Calculated properties

r²SCAN + SOC + Boltzmann transport with a constant mean free path predicts that BaRu2Ge2 in Fddd (r2SCAN structure, axes a < b < c) (remark: not checked against measurements) has a three-axis average of the transverse orbital MR at a field-mean free path product of 100 T nm of 2.7 %, a three-axis average of the transverse orbital MR at a field-mean free path product of 1000 T nm of 82 %, a longitudinal orbital MR (three-axis average, field × mean free path = 100 T nm) of 1.5 % and a longitudinal orbital MR (three-axis average, field × mean free path = 1000 T nm) of 37 %. PBEsol + Boltzmann transport with a constant mean free path gives Y2Cu2In in P4/mbm (r2SCAN structure) (remark: not checked against measurements) a three-axis average of the transverse orbital MR at a field-mean free path product of 100 T nm of 3.2 %, a three-axis average of the transverse orbital MR at a field-mean free path product of 1000 T nm of 47 %, a longitudinal orbital MR (three-axis average, field × mean free path = 100 T nm) of 1.2 % and a longitudinal orbital MR (three-axis average, field × mean free path = 1000 T nm) of 17 %. LAK + Boltzmann transport with a constant mean free path gives Ru2Al3 in I4/mmm (r2SCAN structure) (remark: not checked against measurements) a three-axis average of the transverse orbital MR at a field-mean free path product of 100 T nm of 0.68 %, a three-axis average of the transverse orbital MR at a field-mean free path product of 1000 T nm of 25 %, a longitudinal orbital MR (three-axis average, field × mean free path = 100 T nm) of 0.14 % and a longitudinal orbital MR (three-axis average, field × mean free path = 1000 T nm) of 7.1 %. r²SCAN + SOC + Boltzmann transport with a constant mean free path predicts that ZrTi2H4 in Fd-3m (r2SCAN structure) (remark: not checked against measurements; its Fermi surface is small, so slight doping could change this greatly) has a three-axis average of the transverse orbital MR at a field-mean free path product of 100 T nm of 15 %, a three-axis average of the transverse orbital MR at a field-mean free path product of 1000 T nm of 380 %, a longitudinal orbital MR (three-axis average, field × mean free path = 100 T nm) of 6.0 % and a longitudinal orbital MR (three-axis average, field × mean free path = 1000 T nm) of 55 %. r²SCAN + Boltzmann transport with a constant mean free path gives orthorhombic zirconium ruthenium phosphide (r2SCAN structure, axes b < a < c) (remark: not checked against measurements) a three-axis average of the transverse orbital MR at a field-mean free path product of 100 T nm of 0.77 %, a three-axis average of the transverse orbital MR at a field-mean free path product of 1000 T nm of 30 %, a longitudinal orbital MR (three-axis average, field × mean free path = 100 T nm) of 0.52 % and a longitudinal orbital MR (three-axis average, field × mean free path = 1000 T nm) of 18 %. LAK + Boltzmann transport with a constant mean free path gives LuNi in Pnma (r2SCAN structure, axes b < c < a) (remark: not checked against measurements) a three-axis average of the transverse orbital MR at a field-mean free path product of 100 T nm of 1.0 %, a three-axis average of the transverse orbital MR at a field-mean free path product of 1000 T nm of 31 %, a longitudinal orbital MR (three-axis average, field × mean free path = 100 T nm) of 0.64 % and a longitudinal orbital MR (three-axis average, field × mean free path = 1000 T nm) of 17 %. LAK + Boltzmann transport with a constant mean free path gives Sr2Pb3 in P4/mbm (r2SCAN structure) (remark: not checked against measurements) a three-axis average of the transverse orbital MR at a field-mean free path product of 100 T nm of 2.4 %, a three-axis average of the transverse orbital MR at a field-mean free path product of 1000 T nm of 42 %, a longitudinal orbital MR (three-axis average, field × mean free path = 100 T nm) of 1.1 % and a longitudinal orbital MR (three-axis average, field × mean free path = 1000 T nm) of 15 %. r²SCAN + Boltzmann transport with a constant mean free path predicts that SrNi2Sb2 in I4/mmm (r2SCAN structure) (remark: not checked against measurements) has a three-axis average of the transverse orbital MR at a field-mean free path product of 100 T nm of 0.73 %, a three-axis average of the transverse orbital MR at a field-mean free path product of 1000 T nm of 24 %, a longitudinal orbital MR (three-axis average, field × mean free path = 100 T nm) of 0.17 % and a longitudinal orbital MR (three-axis average, field × mean free path = 1000 T nm) of 6.2 %. r²SCAN + SOC + Boltzmann transport with a constant mean free path predicts that zirconium tin carbide MAX phase (r2SCAN structure) (remark: not checked against measurements) has a three-axis average of the transverse orbital MR at a field-mean free path product of 100 T nm of 1.9 %, a three-axis average of the transverse orbital MR at a field-mean free path product of 1000 T nm of 46 %, a longitudinal orbital MR (three-axis average, field × mean free path = 100 T nm) of 0.29 % and a longitudinal orbital MR (three-axis average, field × mean free path = 1000 T nm) of 6.2 %. PBEsol + Boltzmann transport with a constant mean free path predicts that L21 YPd2In (r2SCAN structure) (remark: not checked against measurements; the lattice has imaginary phonons at 295 K in one or more functionals) has a three-axis average of the transverse orbital MR at a field-mean free path product of 100 T nm of 1.3 %, a three-axis average of the transverse orbital MR at a field-mean free path product of 1000 T nm of 35 %, a longitudinal orbital MR (three-axis average, field × mean free path = 100 T nm) of 0.55 % and a longitudinal orbital MR (three-axis average, field × mean free path = 1000 T nm) of 12 %. r²SCAN + SOC + Boltzmann transport with a constant mean free path predicts that Sr3Ag2 in R-3 (r2SCAN structure) (remark: not checked against measurements) has a three-axis average of the transverse orbital MR at a field-mean free path product of 100 T nm of 6.2 %, a three-axis average of the transverse orbital MR at a field-mean free path product of 1000 T nm of 110 %, a longitudinal orbital MR (three-axis average, field × mean free path = 100 T nm) of 3.5 % and a longitudinal orbital MR (three-axis average, field × mean free path = 1000 T nm) of 45 %. r²SCAN + SOC + Boltzmann transport with a constant mean free path predicts that Nb2Be17 in R-3m (r2SCAN structure) (remark: not checked against measurements) has a three-axis average of the transverse orbital MR at a field-mean free path product of 100 T nm of 1.7 %, a three-axis average of the transverse orbital MR at a field-mean free path product of 1000 T nm of 45 %, a longitudinal orbital MR (three-axis average, field × mean free path = 100 T nm) of 1.1 % and a longitudinal orbital MR (three-axis average, field × mean free path = 1000 T nm) of 34 %.